DFT results

r2SCAN+rVV10 predicts that cubic inverse perovskite Sr₃SiO has a bulk modulus of 54 GPa.

r2SCAN meta-GGA predicts that SmTiO₂N (Pmc2₁, #26) (remark: 4f moments left out) has a net magnetic moment of 0.0 μB/atom.

r2SCAN+rVV10 predicts that a (010)-oriented AcSBr surface (Pbca, #61) has an ionization energy of 6.3 eV.

r2SCAN+rVV10 predicts that a (010)-oriented AgCdGaTe₃ surface (Cm, #8) has an ionization energy of 5.3 eV.

r2SCAN meta-GGA predicts that a (010)-oriented Cu₂ZnGeO₄ surface (Pc, #7) has a work function of 4.2 eV.

r2SCAN meta-GGA gives NaNb₈C₆S₄ (P2/m, #10) a net magnetic moment of 0.0 μB/atom.

DD-RSH-CAM predicts that P₂O₃ (P2₁, #4) has a computed band gap of 2.8 eV.

r2SCAN meta-GGA gives SmTaON₂ (Pmn2₁, #31) a formation energy of -2.2 eV/atom.